Computed values

We ran r²SCAN+D3(BJ) on NbWSSe3 (P3m1) and found that its energy of formation is -0.87 eV/atom.

When wurtzite-derived ZnSiN<sub>2</sub> (+3.6% shear strain between [001] and [100]) is calculated with PBEsol, the static permittivity is 9.8.

When Ba<sub>2</sub>ZrTiN<sub>4</sub> (P4mm) (+2.4% biaxial strain in the (001) plane, other dimensions held) is calculated with HSE06, the mean distance to the nearest neighbour is 2.209 Å, the shortest distance from Ba to its first shell of neighbours is 2.858 Å and the longest distance from Ba to its first shell of neighbours is 3.523 Å.

When PtAg2In (I-4m2) is calculated with r²SCAN+SOC, the energy of formation is -0.19 eV/atom.

We ran MACE-MPA-0 (machine-learned potential) on Al<sub>6</sub>SbAs<sub>5</sub> (Cm) and found that its highest zone-centre vibration of the computed cell is 341.7 cm⁻¹.

When Hf<sub>3</sub>VN<sub>4</sub> (Pmm2) is calculated with PET-OMAD-S (machine-learned potential), the lowest optical phonon at the zone centre (negative if imaginary) is 125.9 cm⁻¹.

We ran r2SCAN on VMoSi4 (C2/m) (on the lattice of TaMoSi4) and found that its phonon-limited resistivity at 300 K is 23.1 μΩ cm.

We ran r2SCAN on CuAl2-type Ta<sub>2</sub>Ni (+2% biaxial strain in the (100) plane) (remark: without LO-TO splitting) and found that its top optical phonon is 317 cm-1.

When LaCd<sub>2</sub> (Fd-3m) is calculated with HSE06, the energy of formation is -0.39 eV/atom.

When δ-AuSn is calculated with r2SCAN, the lowest optical phonon at the zone centre (negative if imaginary) is 48.79 cm⁻¹.

When BaTa<sub>2</sub>O<sub>6</sub> (Pbam) is calculated with PBEsol, the elastic Debye temperature is 399.6 K.

When MoSi2-type Au<sub>2</sub>Al (I4/mmm) (+2% biaxial strain in the (110) plane) is calculated with mBEEF, the density of states within about 0.2 eV of the Fermi level is 0.222 states/eV per atom, the mean Fermi velocity is 12.14 10⁵ m/s and the mean in-plane stress, positive in tension is 3.314 GPa.